formula  symmetry  functional  remark  elastic constant C11 [GPa]  elastic constant C12 [GPa]  elastic constant C13 [GPa]  elastic constant C33 [GPa]  elastic constant C44 [GPa]
intermetallic MnCoLi2  P4/mmm  rVV10  doubtful: the cell is unstable against strain in DFT  73.19  103.3  29.23  105.0  30.63
RbMoBr6 (rubidium molybdenum bromide)  R-3m  MACE-MPA-0 (machine-learned potential)  -  6.03  7.07  5.60  18.85  1.95
V2Ru3  I4/mmm  MACE-MPA-0 (machine-learned potential)  -  307.3  138.4  177.8  359.4  -17.24
RuNiSi (ruthenium nickel silicide)  P4/nmm  DFT (PBEsol)  doubtful: the cell is unstable against strain in DFT  251.0  270.5  194.8  395.0  85.36